Within PBEsol, the TiZn3 (0001) surface [P63/mmc] (6.4 Å thick) is found to have a work function of 4.23 eV.

The (10-10) surface of Ba6Pt2Au [P-31m] (13.7 Å film) was studied in PBEsol, where its work function equals 2.34 eV.

The (110) surface of MnFe2Ge [Fm-3m] (4.0 Å film) was studied in PBEsol, where its work function equals 4.29 eV.

Within PBEsol, the FeGaV (110) surface [I4mm] (14.1 Å thick) is found to have a work function of 4.74 eV.

Within r2SCAN+D3(BJ)+SOC, the (010) surface of ZrTaW2C4 [P21/m] (7.8 Å film) is found to have a work function of 3.97 eV.

the Au2Sn3 (10-11) surface [R-3c] (5.9 Å thick) was studied in r²SCAN, where its work function equals 4.36 eV.

Within HSE06, the (101) surface of Ta5W4Zn [P4/mmm] (12.7 Å film) is found to have a work function of 3.91 eV.

the AgMgPdZr (110) surface [F-43m] (4.6 Å thick) was studied in HSE06, where its work function equals 3.95 eV.

Within PBEsol, the La2MgY (110) surface [P4mm] (7.8 Å thick) is found to have a work function of 3.16 eV.

Within r2SCAN+D3(BJ)-ATM+SOC, the LaMgPdSi2 (100) surface [I-4m2] (10.4 Å thick) is found to have a work function of 3.77 eV.

Within HSE06, the (001) surface of PdBiAs [P213] (9.5 Å film) is found to have a work function of 4.53 eV.

Within HSE06, the Al4CoRu3 (100) surface [I4/mmm] (6.2 Å thick) is found to have a work function of 4.86 eV.